Calculated properties

[r2SCAN+D3(BJ)-ATM] Sc2PdAg in P4/mmm, neutral vacancy on the Ag sublattice, 32 atoms per supercell, pure elements as reference: formation energy E_f = 1.39 eV
[optB86b-vdW] SnGeTe3 in P-31m, neutral vacancy on the Sn sublattice, 30 atoms per supercell, pure elements as reference (remark: doubtful: it includes the strain energy of another functional's geometry): formation energy E_f = 1.85 eV